## a 5-layer stack of WS2 in AbA BcB CaC AbA BaB stacking, sites lettered from the bottom, anions in capitals
optB86b-vdW results
remark: not checked against measurements
lattice constant (fixed at the lone layer's): 3.168 Å
interlayer binding energy (per interface): 25.18 meV/Å²
electrostatic potential step (vacuum above minus below): -173.0 mV
out-of-plane 2D polarization (positive upward): -1.532 pC/m